half-Heusler LiMgSb by derived from r²SCAN+rVV10, and from the RPA on the lowest face (on RPBE's orbitals, with r²SCAN+rVV10's relaxation) → Griffith fracture toughness (RPA) 0.297 MPa √m
rock-salt CdS (Fm-3m) by derived from r²SCAN, and from the RPA on the lowest face (on RPBE's orbitals, with r²SCAN's relaxation) → Griffith fracture toughness (RPA) 0.317 MPa √m
GaSbO4 (Cmmm, orthorhombic) by derived from r²SCAN, and from the RPA on the lowest face (on RPBE's orbitals, with r²SCAN's relaxation) → Griffith fracture toughness (RPA) 0.612 MPa √m
Ruddlesden-Popper Sr2TiO4 (I4/mmm, tetragonal) by derived from r²SCAN+rVV10, and from the RPA on the lowest face (on RPBE's orbitals, with r²SCAN+rVV10's relaxation) → Griffith fracture toughness (RPA) 0.579 MPa √m
RbPrO2 (R-3m, rhombohedral) by derived from r²SCAN, and from the RPA on the lowest face (on RPBE's orbitals, with r²SCAN's relaxation) → Griffith fracture toughness (RPA) 0.376 MPa √m
LuBi2O4Cl (P4/mmm) by derived from r²SCAN, and from the RPA on the lowest face (on RPBE's orbitals, with r²SCAN's relaxation) → Griffith fracture toughness (RPA) 0.327 MPa √m
TiGeO4 (Cmmm, orthorhombic) by derived from r²SCAN, and from the RPA on the lowest face (on RPBE's orbitals, with r²SCAN's relaxation) → Griffith fracture toughness (RPA) 0.763 MPa √m
Sr2(O2)F2 (C2/m, monoclinic) by derived from r²SCAN+rVV10, and from the RPA on the lowest face (on RPBE's orbitals, with r²SCAN+rVV10's relaxation) → Griffith fracture toughness (RPA) 0.271 MPa √m